{"formula": "Al2O3 (amorphous, 7.2 surface F per nm²)", "case": "surface Al atom (bonded to F and 3 O, and to C of the adsorbate; 1.4 Å below the adsorbate-free surface's top heavy atom) beside intact adsorbed AlMe3, 0.90 nm⁻² coverage", "xc": "r2SCAN+rVV10", "remark": "one small patch, and a learned potential made the glass; the surface is metastable, as it has a lower form; partly dissociated, with a bond stretched by over 18%; at best metastable, as a reacted form is lower; a bond of the surface opens", "internuclear distance of the aluminum-fluorine bond [angstrom]": 1.83, "distance from Al to its nearest bonded O neighbour [angstrom]": 1.86, "longest Al–O bond length [angstrom]": 1.97, "Al–C bond length to the adsorbate [angstrom]": 2.01}